* NaSnF2Br [P21/m]: HSE06 hybrid DFT hole mass (harmonic mean over directions) 1.306 m_e
* monoclinic Ag3InGa2Se6 [C2/m, monoclinic]: r2SCAN meta-GGA volume 21.1 Å³/atom